| compound | symmetry | case | method | remark | result | experiment |
|---|---|---|---|---|---|---|
| Al(CH₃)₂Br* dissociation to Al(CH₃)₂* + Br* on the Al₃Sc(111) surface exposing both Al and Sc | - | - | harmonic transition-state theory on optB88-vdW//rev-vdW-DF2 | the same calculation in rev-vdW-DF2 missed its lab check on barriers; the saddle is mainly another motion than the bond's breaking | log10(k_f/s⁻¹) at 200 °C 10.5; log10(k_f/s⁻¹) at 300 °C 10.8; log10(k_f/s⁻¹) at 400 °C 11.1; common logarithm of the rate constant of the back reaction in s⁻¹ per site, at 300 °C and unit coverages 9.0; base-10 logarithm of the reactive sticking coefficient at 300 °C 0.0 | - |
| gas-phase dissociation Ru(CO)3(NCMe) → Ru(CO)3 + MeCN | - | NCMe: acetonitrile | r2SCAN-D4//ωB97X-D3(BJ) | not checked against measurements | bond dissociation energy at 0 K 1.53 eV | - |
| a-TiO₂ slab with 4.1 surface OH per nm² | - | MoO2Cl2 adsorbed on a full inhibitor layer of bis(dimethylamino)dimethylsilane (bound by SiMe2(NMe2)2 + H* → SiC4H12N* + C2H7N; 2.0 per nm²), at a gas pressure of 10 Pa, in a 1.46 nm² simulation cell | transition-state theory on HSE06-D3(BJ)//r2SCAN+rVV10 | not checked against measurements; one patch of a glass that a learned potential made; with estimated vibrations | log10 of the equilibrium site occupancy (fraction of sites) by the intact molecule at 400 °C, neglecting reactions -3.5 | - |
| a-Al₂O₃ slab with 7.2 surface OH per nm² | - | reaction O-H* + Ru(EtCp)(dmpd) → O-Ru(EtCp)* + Hdmpd (Ru(EtCp)(dmpd) = (2,4-dimethylpentadienyl)(ethylcyclopentadienyl)ruthenium), at a gas pressure of 10 Pa, in a 1.11 nm² simulation cell | transition-state theory on r2SCAN+rVV10 | not checked against measurements; one patch of a glass that a learned potential made; the slab has a lower form | Arrhenius activation energy for product desorption into the gas phase at 250 °C 0.95 eV; log10 of the pre-exponential factor for product desorption in s⁻¹ at 250 °C 20.3; base-10 logarithm of the product desorption rate constant in s⁻¹ at 250 °C 11.1 | - |
| amorphous oxide with a metal composition of In:Ga:Zn = 1:1:2 | - | Zn atom (neighbours O at 1.93, 1.96, 2.00 and 2.02 Å; nearest metal Zn at 2.92 Å; 3.73 Å from the defect) at interstitial H (charge +1; as a hydroxyl; nearest metals Zn at 2.2 Å, Zn at 2.4 Å, Zn at 2.5 Å, Ga at 2.5 Å and In at 2.7 Å) | LAK on r2SCAN geometries | such values missed their lab check; a learned potential made the glass | nuclear quadrupole coupling constant C_Q of ⁶⁷Zn -19.5 MHz; electric field gradient asymmetry parameter 0.89 | - |
| P-doped SiGe (F-43m, 6.25% of Si sites substituted, 1.5×10²¹ cm⁻³) | - | chemically ordered alloy, periodic neutral impurities, r2SCAN lattice of the undoped host, spin-orbit coupling neglected | HSE06 on r2SCAN geometries | not checked against measurements | folding-corrected band slope dE/dk at the Fermi surface relative to the undoped band's 0.98; spectral weight of the unfolded band at the Fermi surface 87 %; relative P weight in the band's Fermi-surface states 8.4 %; host band weight on the substitution site before doping (at the Fermi surface) 3.0 % | - |
| NHNH* → 2 NH* on Ir(211) | - | - | RPBE//rev-vdW-DF2 | not checked against measurements | reaction energy for separately adsorbed reactants and products -1.03 eV | - |
| MeSO3H adsorbed on amorphous SiO2 with 4.1 Si-CH3 per nm² | - | coverage 0.69 per nm², intact | r2SCAN+rVV10 | one small patch, and a learned potential made the glass | shortest hydrogen bond (O-H···O), adsorbate H to acceptor 1.82 angstrom; largest change in S-O bond length on adsorption -0.028 angstrom; largest change in O-H bond length on adsorption 0.018 angstrom | - |
| tetragonal Hf₀.₅Zr₀.₅O₂:Ce (P42/nmc, Ce at 6.25% of cations) | - | polar-phase (111) in-plane lattice, ε_∥ = +2%, this phase in its lowest-energy epitaxial orientation, single quasirandom Hf₁₅Zr₁₅Ce₂O₆₄ supercell | LDA | not checked against measurements; the tetragonal cell is distorted, and is tetragonal only on average | average high-frequency dielectric constant ε_∞ 5.49 | - |
| the gas-phase dissociative ionization e⁻ + Zn(NEt2)2 → Zn(NEt2)⁺ + NEt2 + 2 e⁻ | - | - | PBE0-D3(BJ)//ωB97X-D3(BJ) | not checked against measurements | thermochemical threshold E_th(0 K) 9.95 eV | - |
| free-standing single layer of 2H-WS₂ with one S atom removed | - | - | rev-vdW-DF2 | - | favored charge state with the Fermi energy at the gap centre 0.00 e | - |
| gaseous InH2(tBu)⁻ | - | doublet, anion of: (tert-butyl)dihydridoindium | ωB97X-D3(BJ) | - | vibrational zero-point energy 3.544 eV | - |
| clean m-HfO₂(001) | - | etch step CH2F2(g) → CH2F (on 1 Hf and 1 O) + F (on 2 Hf) (CH2F2 breaking its C-F bond), lateral cell area of 1.06 nm² | ωB97M-V//r2SCAN+rVV10 | not checked against measurements; the surface is metastable, as it has a lower form | binding energy of the reactant on the surface before reaction (negative if bound) -0.82 eV; ΔE from the separated reactants to the product -3.50 eV | - |
| single Ti atom on freestanding 1T-HfS₂ monolayer with one S vacancy in the top S layer | - | - | r2SCAN+rVV10 | this method missed its lab check; may not be converged | energy at the top of the pass-through barrier, relative to the atom far from the sheet -1.71 eV; energy relative to bulk Ti at the transition state for passing through 3.16 eV; energy at the top of the pass-through path measured from the adatom state on the pristine monolayer 2.39 eV | - |
| 4H-SiC | - | C–F defect pair (Cᵢ–Fᵢ), 4H polytype, charge -2, spin 1/2, about Cs symmetry, nucleus: Si with 4 C at 1.80 to 1.93 Å and 1 F at 1.91 Å, 1.8 Å from the atom with the most spin, mean of 2 alike | HSE | - | net unpaired spin inside the atomic Voronoi polyhedron 0.032 electrons; l = 0 projected spin population in the atom's PAW sphere 0.004 electrons; l = 1 component of the spin population in the atom's PAW sphere 0.006 electrons; d contribution to the site's PAW-sphere spin magnetisation 0.010 electrons | - |
| the gas-phase addition VOCl3 + SiH4 → V(SiH3)(OH)Cl3 | - | - | ωB97M-V//ωB97X-D3(BJ) | not checked against measurements | activation enthalpy ΔH‡ at 298 K for the singlet pathway from isolated reactants 166.4 kJ/mol | - |
| polar orthorhombic (Pca21) ZrO2 with Al on 6.25% of the cation sites, compensating vacancies on 1.56% of the O sites and uncompensated vacancies on 1.56% of the O sites | - | stress-free, one quasi-random Zr30Al2O62 cell | r2SCAN+rVV10 | - | effective coordination number of aluminum 5.0; average bond distance of Al to its bonded neighbors 1.897 angstrom; effective coordination number of zirconium 6.5; average bond distance of Zr to its bonded neighbors 2.139 angstrom; effective coordination number of oxygen 3.3; average bond distance of O to its bonded neighbors 2.119 angstrom | - |
| single water molecule incorporated molecularly or as two hydroxyl groups in amorphous indium gallium zinc oxide (In:Ga:Zn = 5:1:6) | - | mean over sites beside voids, Fermi level at the conduction band minimum, against water vapour | HSE | a learned potential made the glass; not checked against measurements, and a related check on crystals missed; without dispersion | formation energy (charge 0, as two hydroxyls) -0.88 eV; formation energy (charge 0, as a whole molecule) -0.36 eV | - |
| amorphous Ga2O3 | - | O atom (bonded to 3 Ga; 2.55 Å from the defect) (the higher in coupling of 2 such) at an O vacancy holding one H (charge -1; as H on metal; the missing O was bonded to 3 Ga; nearest metals Ga at 1.6 Å, Ga at 1.9 Å, Ga at 2.4 Å, Ga at 3.2 Å and Ga at 3.5 Å) | LAK on r2SCAN geometries | such values missed their lab check; a learned potential made the glass; metals trap two of the electrons, and in HSE06 such forms are almost never as stable as charge +1 | C_Q (e²qQ/h) of ¹⁷O 5.78 MHz | - |
| rocksalt-structured AlN with substitutional Lu at a cation fraction of 25% | - | zero stress, one Al₃₆Lu₁₂N₄₈ special quasirandom structure (SQS) | LDA | the same calculation in r2SCAN+rVV10 missed its lab check | energy relative to the wurtzite phase 195.9 meV per formula unit | - |
| W | Im3̄m | at a constant hydrostatic tensile stress of 2 GPa | RPBE | - | length of lattice vector a 3.203 angstrom | W (bcc, Im-3m) at ambient pressure: a = 3.16 Å (298 K) |
| an O vacancy near the interface of amorphous Al2O3 on amorphous InGaZn4O7 | - | 1.3 Å into the amorphous Al2O3 from interface 2, total charge +2, reaction: H in the O vacancy + H on a nearby anion → the vacancy + H2 | HISS | one path at one site in one model; may include a change elsewhere in the stack; not checked against measurements | barrier height for the reverse reaction 1.20 eV | - |
| O-deficient site (V_O) with added N close to the a-Al₂O₃/a-In₃GaZn₂O₈ interface | - | 2.6 Å deep in a-In₃GaZn₂O₈, measured from interface 1 | HSE | one site in one model | net magnetic moment (spin only) in charge state +3 2 μ_B; shortest bond length of the N atom, to O, charge state +3 1.228 angstrom; IAO atomic charge of N for the defect in charge state +3 -0.13 e; highest Hirshfeld atomic spin density, on N, q = +3 1.00 μ_B | - |
| AlN | P63mc | ordered alloy with Ga on 1 of 2 Al sites, wurtzite structure, neutral AlGaN2 cell of symmetry P3m1, Ga fills whole (0001) planes, in shear on (10-10) along [-12-10], other stresses relaxed | r²SCAN | - | true (Cauchy) shear stress when sheared by 1.4% 1.74 GPa; true (Cauchy) shear stress when sheared by 3.5% 4.32 GPa; true (Cauchy) shear stress when sheared by 7% 8.45 GPa; true (Cauchy) shear stress when sheared by 10.5% 12.2 GPa; true (Cauchy) shear stress when sheared by 14% 15.3 GPa; true (Cauchy) shear stress when sheared by 17.5% 17.9 GPa | - |
| ZnInGaO₄ | R3m | substitutional Y on the Zn site, ordered model, q = +1, n_def = 1×10²⁰ cm⁻³, without phonon-carrier scattering | PBEsol (partly with r2SCAN force constants) + T-matrix and Boltzmann transport | the same calculation in r2SCAN missed its lab check on dopants that give free carriers; the defect's scattering is probably a little low; the real, disordered material conducts heat much less well | lattice thermal conductivity perpendicular to the c axis at 300 K 21.1 W m-1 K-1; lattice contribution to the thermal conductivity in the c direction at 300 K 16.1 W m-1 K-1 | - |
| Ru in place of one Mo atom 0.7 Å below the stepped Mo(321) surface | - | - | rev-vdW-DF2 | this method missed its lab check on pure metals | substitution energy of Ru for Mo relative to bulk Ru and bulk Mo 0.05 eV; segregation energy relative to the equivalent site 4.0 Å below the surface (negative if this site is favored) -0.48 eV | - |
| F⁻ attack on a GeH₂(OH)-SiH₃ cluster representing SiGe with Ge–Si bond rupture in aqueous medium | - | plus 3 explicit H2O, etchant conc. 1 M, proceeding associatively | PBE0-D3(BJ)/SMD//B3LYP-D4 | this method missed its lab check; no saddle was found, so a constrained structure stands in for it | Gibbs free energy of the first transition state (Ge-F bond formation) relative to the separated reactants at 25 °C 65.9 kJ/mol; free energy of the second transition state (Ge–Si bond breaking) relative to the isolated reactants at 25 °C 136.5 kJ/mol | - |
| gaseous Ta(OMe)3⁺ | - | doublet, cation of: trimethoxotantalum | ωB97X-D3(BJ) | - | vibrational zero-point energy 3.443 eV | - |
| Ru in place of one N atom 0.8 Å below the N-terminated ε-TaN(10-11) surface | - | structural relaxation displaces ruthenium from the site | r2SCAN+rVV10 on rescaled rev-vdW-DF2 geometries | the same calculation in rev-vdW-DF2 missed its lab check on pure metals | substitution energy (Ru taken from solid Ru, N returned to gaseous NH3 minus 3/2 H2) 1.98 eV; segregation energy relative to the equivalent site 4.8 Å below the surface (negative if this site is favored) -5.19 eV | - |
| α-Si₃N₄ | - | substitutional Re on the Si site, Wyckoff position 6c, 4-fold coordinated by N, mean distance 1.74 Å, elemental reservoirs | HSE | a hybrid suits this metal reservoir poorly; not checked against measurements | formation energy (charge -3, Fermi level at VBM) 19.84 eV; formation energy (charge -4, Fermi level at VBM) 25.59 eV | - |
| single Rh atom on free-standing monolayer 1H-WS₂ with one S of the top layer substituted by O | - | - | RPBE on r2SCAN+rVV10 geometries | the same calculation in r2SCAN+rVV10 missed its lab check | adsorption energy at the most stable site, relative to the isolated atom (positive = bound) 2.06 eV; energy at the top of the pass-through barrier, relative to the atom far from the sheet 3.24 eV; energy at the most stable site relative to an adatom on the pristine sheet -0.01 eV; energy at the top of the pass-through path measured from the adatom state on the pristine monolayer 5.29 eV | - |
| decomposition of adsorbed cyclo[CH(SiCl₂)CHCHCHCH] to adsorbed cyclo[CH(SiCl)CHCHCHCH] and adsorbed Cl on Si-terminated IrSi(011) (cell axes b < a < c) | - | - | optB88-vdW//rev-vdW-DF2 | not checked against measurements | reaction energy for separately adsorbed reactants and products 0.06 eV | - |